{"compound": "bare (110) face of molybdenum", "system": "reaction Mo(CO)6 → Mo(CO)5* + CO* at a full inhibitor layer of pyridine (bound by pyridine → C5H4N* + ½ H2; 4.6 per nm²), less one molecule per cell,, supercell area of 1.54 nm²", "method": "r²SCAN+rVV10", "Bader charge of the reacting C atom at the transition state [e]": -0.20}
{"compound": "gaseous Mo(C2H4)(CO)2⁺", "system": "cation of: dicarbonyl(ethylene)molybdenum", "method": "ωB97M-V//ωB97X-D3(BJ)", "remark": "a ground state's spin is unsure", "ground-state spin multiplicity": 2}
{"compound": "amorphous In-Ga-Zn oxide (In:Ga:Zn = 1:3:6)", "system": "Zn atom (bonded to 4 O at 1.92 to 2.01 Å), defect-free, quenched sample 3", "method": "LAK on r²SCAN geometries", "remark": "such values missed their lab check; a learned potential made the glass; the sign means little, as η is near 1", "quadrupole coupling C_Q of ⁶⁷Zn [MHz]": -13.4}
{"compound": "aqueous cleavage of the Si-N bond of Si(OH)2-NH in the ring Si(OH)2NH(SiH2NH)2 (a cluster model of silicon nitride) by HF with H3O⁺", "system": "extra explicit H2O: 3, etchant: 1 mol/L, preassociated, mechanism: associative", "method": "PBE0-D3(BJ)/SMD//B3LYP-D4", "remark": "this method missed its lab check; no saddle was found, so a constrained structure stands in for it", "Gibbs energy of the third transition state relative to the separated reactants (Si-N breaks, 25 °C) [kJ/mol]": -14.4}
{"compound": "the bcc Mo(110) / 7 atomic planes of N-terminated rock-salt TaN(111) / bcc Mo(110) junction", "system": "listed from the bottom up, matched at 6:5:6 surface cells, strained by up to 0.9%, each crystal's close-packed rows turned from the last one's by 19° then 19°", "method": "DFT (r2SCAN)", "remark": "an idealized interface", "interlayer spacing (between the lower Mo and the TaN) [Å]": 1.73, "shortest Mo-N distance (between the lower Mo and the TaN) [Å]": 2.05, "shortest Mo-Ta distance (between the lower Mo and the TaN) [Å]": 2.72}
{"compound": "H_i near the a-Al2O3/a-SiO2 interface", "system": "on the a-SiO2 side, 1.5 Å from interface 2, bonds: 1 O at charge +1, 1 Al at charge -1", "method": "HISS", "remark": "one site in one model; a metastable level in HSE06; the H stays a proton, with its electrons on the stack's own atoms; the same calculation in HSE06 missed its lab check", "transition level above valence band of amorphous Al2O3 (+1/0) [eV]": 6.13, "transition level above valence band of amorphous Al2O3 (0/-1) [eV]": 3.36}
{"compound": "the reaction cyclo[CH2CH2CH2CHCH]* → cyclo[CH2CH2CHCHCH]* + H* on Al/Co-terminated CoAl(110)", "method": "rev-vdW-DF2", "remark": "not checked against measurements", "reaction energy (each species adsorbed separately) [eV]": -0.18}
{"compound": "hydroxylated monoclinic HfO2(-111), with 2.3 terminal OH and 2.3 bridging OH per nm²", "system": "reaction O-H* + AlEt3 → O-AlEt2* + C2H6 (first ligand exchange), 1.31 nm² cell", "method": "r²SCAN+rVV10", "remark": "other bonds change too", "zero-point correction to the activation barrier (from the adsorbed state) [eV]": -0.09, "zero-point correction to the transition-state energy (relative to the separated reactants) [eV]": -0.08, "zero-point correction to the reaction energy (from the separated reactants to the separated products) [eV]": 0.07}